First-principles data

PBE+D3(BJ) run on Ag3Bi2PS6 (P-3m1) (remark: doubtful: it includes the strain energy of another functional's geometry) finished: E_form = -0.21 eV atom⁻¹
PBE+D3(BJ) run on AgP2TaSe6 (C2, No. 5) finished: E_form = -0.17 eV atom⁻¹
PET-OMAD-S (machine-learned potential) run on AuC6 (P6/mmm, No. 191) finished: E_form = 0.42 eV atom⁻¹
PBEsol run on Rb2Au2Ti2PN3 (Fmm2, No. 42) (remark: doubtful) finished: E_form = -0.46 eV atom⁻¹
SevenNet-0 (machine-learned potential) run on TiCr2Ta3C6 (P3, No. 143) finished: E_form = -0.04 eV atom⁻¹
PBEsol run on Cd2SSe (Cm) finished: E_form = -0.58 eV atom⁻¹
PBE run on 18R-ZnS (R3m) finished: E_form = -0.80 eV atom⁻¹ [observed: ZnS (sphalerite, F-43m): formation enthalpy = -206 kJ/mol (298 K)]
r2SCAN run on cubic CsPbF3 (Pm-3m) (remark: doubtful: it includes the strain energy of another functional's geometry) finished: E_form = -2.69 eV atom⁻¹
r²SCAN+D3(BJ) run on Ga2SeS (P-6m2, No. 187) (remark: doubtful: it includes the strain energy of another functional's geometry) finished: E_form = -0.75 eV atom⁻¹
WC run on TiWO5 (Pmm2, No. 25) finished: E_form = -2.51 eV atom⁻¹
PBEsol run on La3Sn7 (Cmmm, No. 65) finished: E_form = -0.71 eV atom⁻¹
LDA run on BaSrNb2O6 (Fm-3m, No. 225) finished: E_form = -3.23 eV atom⁻¹
MACE-MPA-0 (machine-learned potential) run on VHfCN (R3m, No. 160) finished: E_form = -1.05 eV atom⁻¹
WC run on HfGeO4 (Cmmm, No. 65) finished: E_form = -2.56 eV atom⁻¹
PET-OMAD-S (machine-learned potential) run on Cs2PtGe2 (P-3m1, No. 164) finished: E_form = -0.04 eV atom⁻¹
rev-vdW-DF2 run on Pt3NiSe4 (R3m, No. 160) finished: E_form = -0.24 eV atom⁻¹